First-principles data

crystal; system; functional; remark; result
Ir(Me-amd)(CO)2 adsorbed on Ir(111) precovered with 7.4 O per nm²; 1.61 nm² cell, Me-amd: N,N'-dimethylacetamidinate; optB88-vdW//rev-vdW-DF2; the same calculation in rev-vdW-DF2 missed its lab check on clean surfaces; "adsorption energy (negative if bound) -2.25 eV; change in adsorption energy from the clean surface (positive if weaker) 1.10 eV"
cyclo[CH2CH2CH2CHCH](ads) on Pt(111); -; optB88-vdW//rev-vdW-DF2; the same calculation in rev-vdW-DF2 missed its lab check; "adsorption energy (negative if bound) -1.68 eV; formation energy (against CH4(g) and H2(g)) 3.12 eV"
O2 adsorbed on fluorinated hexagonal La2O3(0001) with 15.0 F per nm²; coverage 0.83 per nm², intact; HSE06-D3//r2SCAN+rVV10; "not checked against measurements; one of several forms of this termination; the surface is metastable, as it has a lower form"; adsorption energy (negative if bound) -0.14 eV
atomic chlorine adsorbed on the Si-terminated (111) surface of NiSi2 with 1.7 preadsorbed PF3 per nm²; 1.15 nm² cell; optB88-vdW//rev-vdW-DF2; "the same calculation in rev-vdW-DF2 missed its lab check on clean surfaces; an adsorbed state may be short-lived"; "adsorption energy (negative if bound) -3.67 eV; change in adsorption energy from the clean surface (positive if weaker) -0.10 eV"
acetic acid adsorbed on a free monolayer of MoSe2; coverage 0.66 per nm², intact; ωB97M-V//r2SCAN+rVV10; not checked against measurements; adsorption energy (negative if bound) -0.35 eV
CH4 adsorbed on Co/Si-terminated CoSi(100) precovered with 6.8 CH3 per nm²; 1.17 nm² cell; optB88-vdW//rev-vdW-DF2; the same calculation in rev-vdW-DF2 missed its lab check on clean surfaces; "adsorption energy (negative if bound) -0.24 eV; change in adsorption energy from the clean surface (positive if weaker) 0.00 eV"
octafluorocyclobutane adsorbed on Ge(100)-(2×1), with one OH and one H on each dimer, and every OH on the same side of the row; coverage 0.78 per nm², intact; rev-vdW-DF2//r2SCAN+rVV10; not checked against measurements; adsorption energy (negative if bound) -0.35 eV
adsorbed AlH(CH3)2 on IrAl(110) (mixed Al/Ir termination, Cl precoverage 7.8 nm⁻²); 1.02 nm² cell; rev-vdW-DF2; "this method missed its lab check on clean surfaces; an adsorbed state may be short-lived; it may split as it lands"; adsorption energy (negative if bound) -1.67 eV